Simulation summary

r²SCAN gives Cu<sub>3</sub>La<sub>3</sub>Sb<sub>4</sub> (I-43d, #220) a dE_g/dP of 1.1 meV/GPa, a calculated derivative of the band gap with respect to ln V of -0.08 eV, a calculated volume deformation potential of the minimum direct band gap of -0.41 eV and a modulus of hydrostatic compression of 73.8 GPa.
r²SCAN predicts that Ca5AgO6 (C2/m) has a dE_g/dP of -8.2 meV/GPa, a calculated derivative of the band gap with respect to ln V of 0.93 eV, a calculated volume deformation potential of the minimum direct band gap of 0.91 eV, a log-log slope of magnetic moment versus volume of 0.18 and a modulus of hydrostatic compression of 113 GPa.
r2SCAN+rVV10 gives barium zirconium sulfide (Pm-3m, #221) a dE_g/dP of -18.2 meV/GPa, a calculated derivative of the band gap with respect to ln V of 1.46 eV, a calculated volume deformation potential of the minimum direct band gap of 2.07 eV and a modulus of hydrostatic compression of 80.3 GPa.
r2SCAN+U predicts that TiMnCa<sub>2</sub>O<sub>6</sub> (P2<sub>1</sub>/c, #14) has a dE_g/dP of 31.3 meV/GPa, a calculated derivative of the band gap with respect to ln V of -6.08 eV, a calculated volume deformation potential of the minimum direct band gap of -6.12 eV, a log-log slope of magnetic moment versus volume of 0.45 and a modulus of hydrostatic compression of 195 GPa.